First-principles data

Compound & System & Method & Remark & Result \\
\hline
fcc Al Σ13(320)[001] STGB & - & RPBE & not checked against measurements & W_sep 1.42 J/m2 \\
bcc W Σ25(710)[001] symmetrical tilt grain boundary & - & DFT (r2SCAN) & not checked against measurements & W_sep 6.31 J/m2 \\
Σ59 [1-10](553) STGB in FCC Ir & - & DFT (r2SCAN) & not checked against measurements & W_sep 4.05 J/m2 \\
Σ3 (441)/(225)[1-10] asymmetric tilt grain boundary in CsCl-type RuAl & - & DFT-PBEsol & not checked against measurements & W_sep 4.22 J/m2 \\
(114)[1-10] Σ9 symmetric tilt grain boundary in fcc copper & - & DFT (r2SCAN) & not checked against measurements; a lower structure may exist; may depend on the cell's size & W_sep 3.12 J/m2 \\
body-centred cubic Mo(110) / H / body-centred cubic Mo(110) stack with H at 12.5 × 10¹⁴ cm⁻² & layers listed bottom to top, close-packed directions aligned & RPBE & the same calculation in r2SCAN missed its lab check; an idealized interface & work of separation for the easiest cleavage plane 3.54 J/m2 \\
Σ29 (423)[11-2] symmetric tilt grain boundary in CsCl-type RhAl & - & DFT-PBEsol & not checked against measurements & W_sep 3.28 J/m2 \\
the Σ67 (972)[-111] symmetric tilt grain boundary in fcc Rh & - & DFT (r2SCAN) & not checked against measurements & W_sep 3.82 J/m2 \\